According to HSE06 ΔSCF on r2SCAN geometries, beryllium-site boron in bromellite (beryllium monoxide) (charge -1, atom: Be with 4 O at 1.64 to 1.94 Å, 1 B at 1.84 Å and 1 Be at 2.10 Å, 1.8 Å from the defect) (remark: such values missed their lab check, which had only other elements) has an EB(Be 1s) − EB(Be 1s, perfect crystal) of -1.33 eV.
At the r2SCAN ΔSCF level, the complex formed by silicon-site beryllium and silicon-site boron in 4H-carborundum (4H polytype, charge -1, on the Si site with 4 C at 1.89 to 1.90 Å, atom: Be with 3 C at 1.80 Å, part of the defect) (remark: such values missed their lab check, which had only other elements) shows a Be 1s core-level shift with respect to Be_Si in the -2 charge state of 1.03 eV.
At the HSE06 ΔSCF on r2SCAN geometries level, Be on C's site next to Si on C's site in C in Fd-3m (charge 0, atom: Be with 6 C at 1.62 to 1.95 Å and 1 Si at 1.95 Å, part of the defect) (remark: such values missed their lab check, which had only other elements; one k-point can split like atoms by about 0.3 eV) shows a Be 1s core-level shift with respect to Be_C in the -2 charge state of 6.80 eV.
According to r2SCAN ΔSCF, the complex formed by nitrogen-site carbon and boron-site beryllium in boron nitride (BN) in F-43m (charge 0, atom: Be with 3 N at 1.59 Å and 1 C at 2.04 Å, part of the defect) (remark: such values missed their lab check, which had only other elements; less sure, as charge may have moved towards the hole) has a Be 1s core-level shift with respect to Be_B in the -1 charge state of 1.54 eV.
According to r2SCAN ΔSCF, the complex formed by arsenic-site tellurium and gallium-site beryllium in CuAu-I ordered In₀.₅Ga₀.₅As in P-4m2 (In and Ga in alternate (001) planes (the real alloy is mostly random), charge 0, atom: Be with 3 As at 2.27 to 2.29 Å and 1 Te at 2.56 Å, part of the defect) (remark: such values missed their lab check, which had only other elements; one k-point can split like atoms by about 0.3 eV) has a Be 1s core-level shift with respect to Be_Ga in the -1 charge state of 0.43 eV.
At the PBEsol ΔSCF on r2SCAN geometries level, the complex formed by a hydrogen interstitial defect and indium-site beryllium in zinc-blende indium monophosphide (charge 0, atom: Be with 3 P at 2.15 Å, part of the defect) (remark: such values missed their lab check, which had only other elements; one k-point can split like atoms by about 0.3 eV) shows a Be 1s core-level shift with respect to Be_In in the -1 charge state of 0.59 eV.